Calculated properties

| formula | space group | system | method | remark | result |
|---|---|---|---|---|---|
| Y<sub>6</sub>S<sub>3</sub>Te<sub>5</sub>Se | Cm, monoclinic | - | r2SCAN+rVV10 | - | directional harmonic mean hole mass ⟨1/m<sub>h</sub>*⟩⁻¹ 0.601 m_0 |
| ZnSnSCl<sub>2</sub> | Cmcm, orthorhombic | - | MS-B86bl | - | directional harmonic mean hole mass ⟨1/m<sub>h</sub>*⟩⁻¹ 1.672 m_0 |
| SnGeS3 | P21/c | sheet, 1 layer | DFT-LDA | - | directional harmonic mean hole mass ⟨1/m<sub>h</sub>*⟩⁻¹ 1.419 m_0 |
| Y<sub>4</sub>Ag<sub>4</sub>SeS<sub>3</sub>Te<sub>4</sub> | Pm, monoclinic | - | GGA-PBEsol | - | directional harmonic mean hole mass ⟨1/m<sub>h</sub>*⟩⁻¹ 0.739 m_0; modulus of rigidity (Hill average) 18.66 GPa; Young's modulus E in the Hill approximation 51.03 GPa; frequency of the highest optical mode at Γ in the computed cell 290.6 cm⁻¹; energy relative to the composition-weighted average of YAgSeTe and YAgSTe in their R-3m forms 3.616 meV per atom; Poisson's ratio from the Hill-averaged bulk and shear moduli 0.368 |
| CuTa2O6 | Imm2 | - | r2SCAN+D3(BJ)-ATM | doubtful | directional harmonic mean hole mass ⟨1/m<sub>h</sub>*⟩⁻¹ 3.091 m_0 |
| HgZnSe<sub>2</sub> | Pna2<sub>1</sub>, orthorhombic | - | HLE16 | - | directional harmonic mean hole mass ⟨1/m<sub>h</sub>*⟩⁻¹ 0.326 m_0 |
| Al2TeSe4 | I4/m | - | r2SCAN+D4 | - | directional harmonic mean hole mass ⟨1/m<sub>h</sub>*⟩⁻¹ 0.979 m_0 |
| Ag<sub>2</sub>InAsSe<sub>4</sub> | Aem2, orthorhombic | - | HSE | - | directional harmonic mean hole mass ⟨1/m<sub>h</sub>*⟩⁻¹ 1.273 m_0 |
| Ca<sub>2</sub>GeS<sub>4</sub> | Fddd, orthorhombic | - | r²SCAN | - | directional harmonic mean hole mass ⟨1/m<sub>h</sub>*⟩⁻¹ 0.886 m_0 |
| BaCa<sub>4</sub>Te<sub>5</sub> | C2/m, monoclinic | - | AK13 | - | directional harmonic mean hole mass ⟨1/m<sub>h</sub>*⟩⁻¹ 0.518 m_0 |
| HfZr2S3Se3 | Cm | - | r2SCAN+D3(BJ) | - | directional harmonic mean hole mass ⟨1/m<sub>h</sub>*⟩⁻¹ 0.347 m_0 |
| CaMg2S3 | P-3m1 | - | N12 | - | directional harmonic mean hole mass ⟨1/m<sub>h</sub>*⟩⁻¹ 0.553 m_0; modulus of rigidity (Hill average) 47.46 GPa; Young's modulus E in the Hill approximation 117.0 GPa; elastic modulus C<sub>11</sub> 133.3 GPa; elastic modulus C<sub>12</sub> 42.83 GPa |
| Cd<sub>4</sub>HgSSe<sub>4</sub> | Imm2, orthorhombic | - | r²SCAN | - | directional harmonic mean hole mass ⟨1/m<sub>h</sub>*⟩⁻¹ 0.247 m_0 |
| KNaCdSnS4 | I-4 | - | r2SCAN+rVV10 | doubtful: it relaxed to a cell whose proportions differ from the given one's by over 8% | directional harmonic mean hole mass ⟨1/m<sub>h</sub>*⟩⁻¹ 0.909 m_0 |
| MgTl<sub>2</sub>Cl<sub>4</sub> | C2/m, monoclinic | - | SCAN | - | directional harmonic mean hole mass ⟨1/m<sub>h</sub>*⟩⁻¹ 1.196 m_0 |
| UB<sub>2</sub>O<sub>6</sub> | C2/c, monoclinic | 2D form, 1 layer | PBEsol+U+D4 | - | directional harmonic mean hole mass ⟨1/m<sub>h</sub>*⟩⁻¹ 5.356 m_0 |
| MgAg<sub>2</sub>TiS<sub>4</sub> | I-4, tetragonal | - | HSE | - | directional harmonic mean hole mass ⟨1/m<sub>h</sub>*⟩⁻¹ 1.089 m_0 |
| SrSn<sub>2</sub>O<sub>3</sub> | Cmcm, orthorhombic | - | r²SCAN | - | directional harmonic mean hole mass ⟨1/m<sub>h</sub>*⟩⁻¹ 0.257 m_0 |
| Ta2Co2AlSb | I-42d | - | LDA (VWN) | - | directional harmonic mean hole mass ⟨1/m<sub>h</sub>*⟩⁻¹ 0.567 m_0 |
| Mg<sub>4</sub>CdHgZn<sub>2</sub>Se<sub>8</sub> | Pm, monoclinic | - | N12 | - | directional harmonic mean hole mass ⟨1/m<sub>h</sub>*⟩⁻¹ 0.331 m_0 |
| BaSrCa<sub>2</sub>Sb<sub>2</sub>O | I4mm, tetragonal | - | r2SCAN+rVV10 | - | directional harmonic mean hole mass ⟨1/m<sub>h</sub>*⟩⁻¹ 0.254 m_0 |
| gamma-InSe | R3m, rhombohedral | 2D form, 1 layer | SCAN+rVV10 | - | directional harmonic mean hole mass ⟨1/m<sub>h</sub>*⟩⁻¹ 3.689 m_0 |
| Cd4SSe2Te | Amm2 | - | r²SCAN | - | directional harmonic mean hole mass ⟨1/m<sub>h</sub>*⟩⁻¹ 0.239 m_0 |
| Pb<sub>2</sub>CdSe<sub>2</sub>Te | P-3m1, trigonal | - | LAK | - | directional harmonic mean hole mass ⟨1/m<sub>h</sub>*⟩⁻¹ 0.502 m_0 |